First-principles data

compound	system	theory	remark	charge state with the lowest formation energy [e]
Na_i in amorphous CaMgSi2O6	Fermi level at mid-gap	DD-PBE0 on r2SCAN geometries	not checked against measurements; a learned potential made the glass	1